DFT results

LiBiO3 (space group R-3c) by SevenNet-0 (machine-learned potential) -> lowest optical-branch frequency at the BZ center (negative for an imaginary mode) -166.2 cm^-1
cadmium chloride, isolated sheet by SCAN -> lowest optical-branch frequency at the BZ center (negative for an imaginary mode) 102.4 cm^-1